Task: estimate the r2SCAN result for Cl1 O3 Se1 Tm1 (space group Pnma) (remark: 4f levels left out).
Answer: ∂E$_{g}$/∂p -52.4 meV/GPa, calculated volume deformation potential of the band gap a$_{V}$ 1.98 eV and bulk modulus (K) 37.8 GPa